crystal; symmetry; system; theory; remark; result
1T-niobium ditelluride; P-3m1, #164; Pb_Nb, doped with 11.1% lead; rVV10; doubtful: the cells may differ in a second way, such as a distortion that only some of them made, so their differences needn't come from the stated change; mean density of states in a window of roughly ±0.4 eV centred on EF 0.551 states/eV per atom
cubic CrRh3; Pm-3m, #221; Pt_Rh, doped with 16.7% platinum; LAK; -; "mean density of states in a window of roughly ±0.4 eV centred on EF 1.145 states/eV per atom; near-EF spin polarization 27.98 %; total magnetization of the cell 3.946 μB; largest atomic spin magnetic moment 3.179 μB"